Compound  Space group  Case  Method  Result
monoclinic hafnium oxide  P2$_{1}$/c, no. 14  S$_{O}$–Zr$_{Hf}$ center, charge -1, spin 1/2, on the O site with 3 Hf at a mean 2.08 Å, about C1 symmetry, nucleus: Hf with 7 O at 2.05 to 2.25 Å, 3.49 Å from the atom with the most spin  hybrid DFT (HSE06)  atomic spin population (Voronoi partitioning) 0.011 electrons; N$_{d}$↑ − N$_{d}$↓ in the atom's PAW sphere 0.011 electrons
3C-SiC  F-43m  Mn on Si's site, 3C polytype, charge -2, spin 5/2, about Td symmetry, nucleus: Si with 4 C at 1.82 to 1.90 Å, 3.08 Å from the atom with the most spin, mean of 12 alike  r2SCAN on HSE06 geometries  atomic spin population (Voronoi partitioning) 0.027 electrons